Computed values

With hybrid DFT (HSE06), we obtain for a Mg dopant on a Si site next to a N dopant on a C site in 4H-SiC (4H polytype, charge 0, spin 1/2, on the hexagonal site of C and the quasi-cubic site of Si, about C1 symmetry, nucleus: C with 3 Si at 1.85 to 1.87 Å and 1 Mg at 2.18 Å, with the most spin) a ¹³C hyperfine A-tensor eigenvalue closest to zero of -5.65 MHz, a principal ¹³C hyperfine coupling constant of intermediate magnitude of -5.69 MHz, an A(¹³C) principal value (largest in magnitude) of 149 MHz and a core spin-polarisation contribution to the ¹³C Fermi contact term of -59.1 MHz. With hybrid DFT (HSE06), we obtain for a Ti dopant on an In site next to a missing In atom in bixbyite In2O3 (Ia-3, #206) (on the In site with 6 O neighbours at a mean 2.18 Å and the In site with 6 O neighbours at a mean 2.19 Å, net spin 1 μB at charge +1 and 0 μB at charge 0) (remark: one charge is never the lowest (negative U); the host also self-traps holes; such barriers missed their lab check, and real ones can be far lower) a hole capture barrier from Marcus theory (initial charge state 0) of 0.03 eV.